Simulation summary

formula; case; functional; remark; Fermi level, counted upwards from the conduction band minimum, at which the ion takes two electrons and parts into a neutral O vacancy and a distant ion (charge +1) [eV]
Cl-doped amorphous In-Zn-O (one Cl_O, In:Zn = 1:5); on a fourfold-coordinated O site with Zn (1.96, 1.98, 2.00 Å) and In (2.23 Å) neighbors in the pristine host; HISS; "a learned potential made the glass; not checked against measurements; one site in one model"; 0.53
substitutional F at the O site in a-InGaZnO with In:Ga:Zn = 1:3:2; O site, original bond lengths 1.89 Å (Ga) and 1.99, 1.99, 2.00 Å (Zn); DD-PBE0; "a learned potential made the glass; not checked against measurements; one site in one model"; 0.16
F on O's site in amorphous In-Ga-Zn oxide (In:Ga:Zn = 2:1:1); at an O site originally bonded to Ga at 1.87 Å, In at 2.05 Å, In at 2.14 Å; r²SCAN; "a learned potential made the glass; not checked against measurements; one site in one model"; 0.72
Cl on O's site in amorphous In-Zn oxide (In:Zn = 1:3); at an O site originally bonded to Zn at 1.92 Å, Zn at 1.96 Å, Zn at 1.99 Å, Zn at 2.02 Å; r²SCAN; "a learned potential made the glass; not checked against measurements; one site in one model"; 1.27
substitutional F at the O site in amorphous InGaZnO4; averaged over sites; HSE06 (relaxed in HSE06); "a learned potential made the glass; not checked against measurements; some of the neutral vacancies are shallow in r2SCAN, and may ionise in a larger cell"; 0.53
substitutional F at the O site in a-InGaZnO with In:Ga:Zn = 1:4:1; O site, d(Ga–O) = 1.80, 1.81, 2.03 Å in the defect-free cell; HISS; "a learned potential made the glass; not checked against measurements; one site in one model"; -0.46
Cl on O's site in amorphous Ga-Zn oxide (Ga:Zn = 2:1); mean over sites; HSE06; "a learned potential made the glass; not checked against measurements"; 0.04
Cl-doped amorphous In-Zn-O (one Cl_O, In:Zn = 1:1); O site with Zn–O = 1.95 Å and In–O = 2.05, 2.11 Å before defect formation; HISS; "a learned potential made the glass; not checked against measurements; one site in one model; includes a lasting rearrangement of the glass"; 0.60
Cl-doped amorphous In-Zn-O (one Cl_O, In:Zn = 2:1); averaged over sites; r²SCAN; "a learned potential made the glass; not checked against measurements; the sites that gave a value needn't be typical; some of the neutral vacancies are shallow in r2SCAN, and may ionise in a larger cell"; 0.99
substitutional F at the O site in amorphous Ga2O3; O site, d(Ga–O) = 1.81, 1.87, 1.92 Å in the defect-free cell; HSE06; "a learned potential made the glass; not checked against measurements; one site in one model"; -0.08
substitutional Cl at the O site in a-InGaZnO with In:Ga:Zn = 5:1:6; O site with Ga–O = 1.82 Å and In–O = 2.13, 2.19 Å before defect formation; HISS; "a learned potential made the glass; not checked against measurements; one site in one model"; 0.54
F-doped amorphous Ga-Zn-O (one F_O, Ga:Zn = 1:2); O site, original bond lengths 1.92 Å (Ga) and 1.96, 1.99, 2.09 Å (Zn); DD-PBE0; "a learned potential made the glass; not checked against measurements; one site in one model; includes a lasting rearrangement of the glass"; -0.53
F on O's site in amorphous In-Ga oxide (In:Ga = 1:5); at an O site originally bonded to Ga at 1.82 Å, Ga at 1.85 Å, In at 2.13 Å; HSE06; "a learned potential made the glass; not checked against measurements; one site in one model"; 0.19
F-doped amorphous In-Ga-O (one F_O, In:Ga = 1:1); O site with Ga–O = 1.83 Å and In–O = 2.09, 2.10 Å before defect formation; HSE06; "a learned potential made the glass; not checked against measurements; one site in one model; includes a lasting rearrangement of the glass"; 0.91
F on O's site in amorphous In-Ga-Zn oxide (In:Ga:Zn = 10:1:1); at an O site originally bonded to In at 2.09 Å, In at 2.15 Å, In at 2.18 Å; HSE06; "a learned potential made the glass; not checked against measurements; one site in one model"; 0.90
substitutional F at the O site in a-InGaZnO with In:Ga:Zn = 3:1:1; O site, d(O–Zn) = 1.96, 2.06, 2.14 Å and d(O–In) = 2.08 Å in the defect-free cell; HSE06 (relaxed in HSE06); "a learned potential made the glass; not checked against measurements; one site in one model"; 0.85
substitutional F at the O site in a-InGaZnO with In:Ga:Zn = 1:3:6; O site with Ga–O = 1.82 Å and Zn–O = 1.87, 1.94 Å before defect formation; HSE06 (relaxed in HSE06); "a learned potential made the glass; not checked against measurements; one site in one model"; -0.12
substitutional F at the O site in a-InGaZnO with In:Ga:Zn = 3:2:1; O site, d(In–O) = 2.08, 2.13, 2.27 Å in the defect-free cell; HISS; "a learned potential made the glass; not checked against measurements; one site in one model"; 0.35
substitutional F at the O site in a-InGaZnO with In:Ga:Zn = 2:1:2; O site, original bond lengths Zn–O 1.88 Å, Ga–O 2.07 Å, In–O 2.16 and 2.34 Å; HSE06; "a learned potential made the glass; not checked against measurements; one site in one model"; 0.88
F-doped amorphous Ga-Zn-O (one F_O, Ga:Zn = 1:5); on a fourfold-coordinated O site with Zn neighbors at 1.82, 2.05, 2.12 and 2.18 Å in the defect-free host; DD-PBE0; "a learned potential made the glass; not checked against measurements; one site in one model"; -0.25
F on O's site in amorphous In-Ga-Zn oxide (In:Ga:Zn = 1:1:2); at an O site originally bonded to In at 2.04 Å, Zn at 2.07 Å, Zn at 2.10 Å, In at 2.17 Å; DD-PBE0; "a learned potential made the glass; not checked against measurements; one site in one model"; -0.14
F-doped amorphous In-Ga-O (one F_O, In:Ga = 3:1); O site, first coordination shell in the undefected structure: 2 Ga (1.84, 1.88 Å) + 1 In (2.18 Å); HSE06; "a learned potential made the glass; not checked against measurements; one site in one model"; 0.86
substitutional F at the O site in a-InGaZnO with In:Ga:Zn = 1:2:1; O site, first coordination shell in the undefected structure: 2 Ga (1.82, 1.90 Å) + 1 In (2.20 Å); DD-PBE0; "a learned potential made the glass; not checked against measurements; one site in one model"; -0.01
substitutional F at the O site in amorphous In2O3; averaged over sites; HSE06; "a learned potential made the glass; not checked against measurements; the sites that gave a value needn't be typical; some of the neutral vacancies are shallow in r2SCAN, and may ionise in a larger cell"; 0.91
F-doped amorphous In-Ga-O (one F_O, In:Ga = 2:1); O site with Ga–O = 1.90 Å and In–O = 2.03, 2.18 Å before defect formation; DD-PBE0; "a learned potential made the glass; not checked against measurements; one site in one model"; 0.64